DFT results

CuAu-I ordered In0.5Ga0.5As, complex formed by a C-for-As substitution and a Sn-for-In substitution (CAs–SnIn), In and Ga in alternate (001) planes (the real alloy is mostly random), charge 0, Cs symmetry / RPBE at r²SCAN's lattice / ⟨d(C–Ga)⟩ (defect C, 2 neighbors, 64-site cell, 1 k-point) 2.077 angstrom